First-principles data

ReSSe [R3m, #160]; r2SCAN+D3(BJ); formation energy -0.26 eV per atom
N3NbTi2 [P-3m1, #164], +2.4% isotropic strain within the (0001) plane; rSCAN; theoretical band gap 0.00 eV
AlO3Sc [C2/m, #12]; RPBE (remark: doubtful: it includes the strain energy of another functional's geometry); formation energy -3.13 eV per atom
Ge2O6Ti [C2, #5], under uniaxial strain of +3% in the [001] direction; DFT-PBEsol; longest distance from Ge to its first shell of neighbours 1.762 Å; mean transverse strain -0.430 %